Calculated properties

BiSn4S7 in Cm, 119Sn Mössbauer spectrum / r²SCAN+rVV10 / site-averaged isomer shift δ<sub>IS</sub> (CaSnO<sub>3</sub> or SnO<sub>2</sub> reference): 2.75 mm/s
LaSb<sub>2</sub>Sn<sub>2</sub> in No. 63, 119Sn Mössbauer spectrum / r²SCAN+rVV10 / site-averaged isomer shift δ<sub>IS</sub> (CaSnO<sub>3</sub> or SnO<sub>2</sub> reference): 2.83 mm/s
Cu<sub>8</sub>MgSn<sub>3</sub> in No. 156, 119Sn Mössbauer spectrum / r2SCAN / site-averaged isomer shift δ<sub>IS</sub> (CaSnO<sub>3</sub> or SnO<sub>2</sub> reference): 2.12 mm/s
B<sub>3</sub>FO<sub>7</sub>Sn<sub>3</sub> in No. 33, 119Sn Mössbauer spectrum / r2SCAN / site-averaged isomer shift δ<sub>IS</sub> (CaSnO<sub>3</sub> or SnO<sub>2</sub> reference): 3.12 mm/s
As<sub>4</sub>BiSn<sub>3</sub> in No. 65, 119Sn Mössbauer spectrum / r²SCAN+rVV10 / site-averaged isomer shift δ<sub>IS</sub> (CaSnO<sub>3</sub> or SnO<sub>2</sub> reference): 2.52 mm/s
Ca<sub>3</sub>Sn<sub>4</sub>Sr<sub>2</sub> in No. 14, 119Sn Mössbauer spectrum / r2SCAN / site-averaged isomer shift δ<sub>IS</sub> (CaSnO<sub>3</sub> or SnO<sub>2</sub> reference): 1.98 mm/s
Au<sub>3</sub>BiSn<sub>2</sub> in No. 11, 119Sn Mössbauer spectrum / r2SCAN / site-averaged isomer shift δ<sub>IS</sub> (CaSnO<sub>3</sub> or SnO<sub>2</sub> reference): 2.38 mm/s
B<sub>2</sub>Mg<sub>5</sub>O<sub>10</sub>Sn in No. 12, 119Sn Mössbauer spectrum / r2SCAN / site-averaged isomer shift δ<sub>IS</sub> (CaSnO<sub>3</sub> or SnO<sub>2</sub> reference): 0.19 mm/s
CaPd<sub>6</sub>Sn<sub>6</sub> in No. 71, 119Sn Mössbauer spectrum / r2SCAN / site-averaged isomer shift δ<sub>IS</sub> (CaSnO<sub>3</sub> or SnO<sub>2</sub> reference): 1.91 mm/s
C<sub>2</sub>ScSn<sub>2</sub>Ti<sub>3</sub> in No. 156, 119Sn Mössbauer spectrum / r2SCAN / site-averaged isomer shift δ<sub>IS</sub> (CaSnO<sub>3</sub> or SnO<sub>2</sub> reference): 2.10 mm/s
Rb3KZn2Sn2 in Pm, 119Sn Mössbauer spectrum / r2SCAN / site-averaged isomer shift δ<sub>IS</sub> (CaSnO<sub>3</sub> or SnO<sub>2</sub> reference): 1.98 mm/s
HfRu<sub>4</sub>Sn<sub>3</sub> in No. 139, 119Sn Mössbauer spectrum / r2SCAN / site-averaged isomer shift δ<sub>IS</sub> (CaSnO<sub>3</sub> or SnO<sub>2</sub> reference): 1.28 mm/s